| formula | symmetry | case | functional | remark | result |
|---|---|---|---|---|---|
| vanadium oxide (V2O5) | No. 43 | - | r2SCAN | - | frequency of the most intense IR-active phonon 679 cm⁻¹; integrated intensity of the strongest infrared absorption band 4504 km/mol; total infrared intensity 10123 km/mol; frequency of the highest polar LO mode 1105 cm⁻¹ |
| potassium chromium oxide (K3CrO4) | No. 42 | - | r2SCAN+U | - | cv at 298 K 0.703 J g⁻¹ K⁻¹ |
| intermetallic SrAuBi2 | No. 63 | - | r2SCAN+rVV10 | - | distance between the nearest gold and bismuth atoms 2.84 Å; distance between nearest bismuth atoms 3.10 Å; distance between the nearest strontium and gold atoms 3.37 Å |
| In2SeS | P3m1 | - | r2SCAN+rVV10 and r2SCAN | - | frequency of the most intense IR-active phonon 143 cm⁻¹; integrated intensity of the strongest infrared absorption band 306 km/mol; total infrared intensity 640 km/mol; frequency of the highest polar LO mode 367 cm⁻¹ |
| hafnium telluride (HfTe5) | No. 8 | - | r2SCAN+rVV10 | - | formation energy per atom -0.46 eV atom⁻¹ |
| SmNiP | P63/mmc | - | r2SCAN | - | average volume per atom 17.7 Å3/atom |
| Ag2HgSnTe2Se2 | C2 | - | r2SCAN + spin-orbit coupling | The undoped crystal's own electrons and holes change the coefficient by 10 μV/K or more up to 10¹⁹ per cm³ at 300 K, up to 10¹⁹ at 600 K and up to 10²⁰ at 900 K, and the second set's often at heavier doping and lower temperature too. Those values, of which some even have their sign reversed, hang on the gap, and on giving electrons and holes the same relaxation time. r2SCAN usually makes a gap too narrow. HSE06 gives these bands a gap of 0.32 eV | σ/τ (undoped, 300 K) 0.26 ×10¹⁸ per Ω m s; σ/τ (undoped, 600 K) 1.1 ×10¹⁸ per Ω m s; σ/τ (undoped, 900 K) 2.6 ×10¹⁸ per Ω m s |
| CrGeVO6 | No. 102 | T = 600 K | r2SCAN+U | - | Λ_median of heat-carrying phonons 7.8 nm; median heat-carrier speed 4.2 km/s; κ-weighted median phonon relaxation time 1.8 ps |